First-principles data

## InAl5P6 (space group P31m)
DFT-PBE results
electron effective mass: 0.34 m_e

## BiSb3Se2Te4, atomically thin sheet
DFT-PBE results
electron effective mass: 0.10 m_e

## Mg2SO (space group I-42d)
DFT (LDA) results
electron effective mass: 0.32 m_e

## NaBaPbReO6 (space group F-43m)
WC results
electron effective mass: 0.84 m_e

## Al4InP5 (space group R3m)
DFT-PBEsol results
electron effective mass: 0.34 m_e

## BaCaMo2O8 (space group I-4)
DFT (r2SCAN) results
remark: doubtful
electron effective mass: 2.47 m_e

## magnesium metagermanate (space group C2/m)
DFT-PBEsol results
electron effective mass: 0.34 m_e

## CdMgMo2O8 (space group P2)
DFT (r2SCAN) results
electron effective mass: 1.69 m_e

## WMoSe4 (space group Pmmn), sheet, 2 layers
PBE+D3(BJ) results
remark: doubtful
electron effective mass: 0.91 m_e

## MgZnSn2O6 (space group R3)
DFT-PBE results
electron effective mass: 0.22 m_e

## lead(IV) fluoride (space group I4/mmm), atomically thin sheet, 1 layer
PBE+D3 results
electron effective mass: 1.05 m_e

## TiHf2S6 (space group C2/m), atomically thin sheet, 2 layers
r2SCAN+D3(BJ) results
electron effective mass: 0.59 m_e

## GaAlLu2O6 (space group Cm)
DFT-PBEsol results
electron effective mass: 0.37 m_e

## Ga2SeS (space group P63mc)
r2SCAN+D3(BJ) results
electron effective mass: 0.47 m_e

## In3Al2P5 (space group Imm2)
DFT (LDA) results
electron effective mass: 0.35 m_e

## In2GaAlS6 (space group R3)
DFT (r2SCAN) results
electron effective mass: 0.14 m_e

## Nb4Zr2CaSrO16 (space group C2)
DFT (LDA) results
electron effective mass: 1.14 m_e

## Cs2HI (space group P4/mbm)
SCAN results
electron effective mass: 0.69 m_e

## In2Sc3N5 (space group C2/m)
DFT-PBEsol results
electron effective mass: 0.47 m_e

## ZnScInO4 (space group R3m)
PW91 results
electron effective mass: 0.27 m_e

## TiZrHf2O8 (space group I-4)
DFT-PBEsol results
electron effective mass: 2.90 m_e

## Bi3SbTe6 (space group Pm)
DFT (LDA) results
remark: doubtful: the gap is so narrow that the bands may be inverted
electron effective mass: 0.09 m_e

## Sn2SiGeO8 (space group Pm)
PBEsol+D3 results
electron effective mass: 0.20 m_e

## WMoTe4 (space group Cm), sheet, 1 layer
rev-vdW-DF2 results
electron effective mass: 0.45 m_e

## W2Se3Te (space group Pmn21)
DFT (LDA) results
remark: doubtful
electron effective mass: 0.60 m_e

## SnSSe (space group Cm), atomically thin sheet, 2 layers
PBE+rVV10L results
remark: doubtful
electron effective mass: 0.34 m_e

## Al2B4P5N (space group C222)
DFT (r2SCAN) results
remark: doubtful
electron effective mass: 0.36 m_e

## Al2GaInSb4 (space group Cm)
PBE+D3 results
electron effective mass: 0.04 m_e

## Ge2SSe (space group Pm), atomically thin sheet, 2 layers
DFT (LDA) results
electron effective mass: 0.24 m_e

## PbGe2Si9C12 (space group P3m1)
PW91 results
electron effective mass: 0.45 m_e

## hexagonal molybdenum(IV) telluride, atomically thin sheet, 2 layers
LDA (VWN) results
electron effective mass: 0.54 m_e

## Al4InYN6 (space group Cm)
DFT (r2SCAN) results
electron effective mass: 0.31 m_e